Computed values

Within r2SCAN meta-GGA, wurtzite AlN with 50% Sc on the cation sublattice (uniform switching path through layered-hexagonal, (0001) film, ε_biax = +1%, one quasirandom Al24Sc24N48 cell) is found to have a spontaneous polarisation along c, taken as half the switched charge of 74.1 μC/cm². an adlayer of cod on Si-terminated PtSi(011) (axes b < a < c) (1.58 nm² cell, cod: 1,5-cyclooctadiene) was studied in RPBE//rev-vdW-DF2 (remark: not checked against measurements; a forced packing, past saturation), where its average chemisorption or physisorption energy per adsorbate at 3.8 per nm², negative if bound equals 0.86 eV. Within ωB97X-D3(BJ), gaseous AlMe2(SiCl3) (name: dimethyl(trichlorosilyl)aluminium) is found to have a distance between the central Al atom and a coordinating C atom of 1.943 angstrom, a r(Al-Si) of 2.443 angstrom, a C–Al–C interatomic angle of 128 degrees, a smallest ∠(C–Al–Si) of 116 degrees and a largest angle subtended at Al by C and Si of 117 degrees. A surface Ru atom (bonded to 9 Ru, and to O of the adsorbate; 1.2 Å below the adsorbate-free surface's top heavy atom) beside intact adsorbed MeOH on Ru(0001) with a quarter monolayer of atomic oxygen adsorbed at hcp hollows in a (2×2) arrangement (adsorbed at a surface density of 0.99 × 10¹⁴ per cm²) was studied in r2SCAN+rVV10, where its Ru-Ru bond length (min) equals 2.57 angstrom, its maximum Ru–Ru bond length equals 2.72 angstrom and its d(Ru–O_ads) equals 2.22 angstrom.